Computed values

crystal	case	functional	shortest In–C bond length [Å]	longest In–C bond length [Å]	distance from adsorbate In to the bonded surface O atom [Å]	height along the surface normal, measured from the adsorbate-free slab's topmost heavy atom [Å]
α-quartz SiO2(10-10) with 7.6 vicinal silanols per nm²	In atom (bonded to 3 C, and to O of the surface) of intact adsorbed InMe3, coverage 0.76 per nm²	r2SCAN+rVV10	2.17	2.19	2.38	2.3